First-principles data

compound	symmetry	system	theory	remark	result
SnWSe4	P2/m	-	DFT-LDA	-	mean density of states in a window of roughly ±0.2 eV centred on E_F 0.391 states/eV per atom
MoPAs	Cm	ε_[100] = +0.8%, uniaxial	r2SCAN meta-GGA	-	mean atomic volume 15.9 A^3/atom
Sr2PbO3	Immm	-	SevenNet-0 (machine-learned potential)	-	lowest optical-branch frequency at the BZ center (negative for an imaginary mode) -167.7 cm^-1
ZrSnP2Cl2	-	atomically thin sheet	HSE06 hybrid DFT	doubtful	electron affinity 5.05 eV
TbRhSi3	I4mm	+0.75% biaxial strain parallel to (001)	DFT (PBE)	-	out-of-plane strain normal to (001) -0.630 %
Ge2CSe6	C222	at 1.5 GPa	r²SCAN+D3(BJ)-ATM	-	mean atomic volume 28.4 A^3/atom
GaAl3O6	Cm	-	DFT (PBE)	-	electron band mass 0.35 m_e
Bi2Se2Te	-	sheet, +2% biaxial strain in its plane	DFT (PBE)	-	energy relative to the unstrained structure 5.163 meV/atom; average in-plane stress σ_2D (+ tensile, − compressive) 1.389 N/m